Calculated properties

Within RPBE on rescaled r2SCAN geometries, a substrate-free layer, 1.17 nm thick, parallel to the (110) plane of cubic Nb in Im-3m (slab of 5 atomic layers, ordered H adlayer (6.4 atoms/nm²) on the top surface) (remark: this method missed its lab check on elements' work functions) is found to have a WF (avg. of top and bottom faces) of 4.31 eV.
hexagonal GaN (P63mc) with Pb substituting for 6.25% of the Ga atoms (2.7×10²¹ cm⁻³) (non-SOC calculation, ordered array of neutral impurities, host at its undoped r2SCAN lattice constants) was studied in r²SCAN (remark: not checked against measurements; its carriers are neither clearly free nor bound), where its doping-induced valence band edge shift (aligned at the host cores) equals 0.015 eV, its spectral weight retained by the valence band edge equals 88 %, its percentage contribution of lead to the valence band maximum (VBM) equals 2.5 % and its exchange splitting of the valence band maximum (minority minus majority spin) equals 0.068 eV.